First-principles data

Compound; Symmetry; Method; Arithmetic mean of the Voigt and Reuss shear moduli [GPa]; Hill Young's modulus EH [GPa]; Elastic stiffness constant C11 [GPa]; Elastic stiffness constant C12 [GPa]; Elastic stiffness constant C13 [GPa]; Elastic stiffness constant C33 [GPa]
Ti₅NbAl₂C₄; P3m1; PET-OMAD-S (machine-learned potential); 114.8; 276.4; 317.4; 85.69; 80.65; 272.3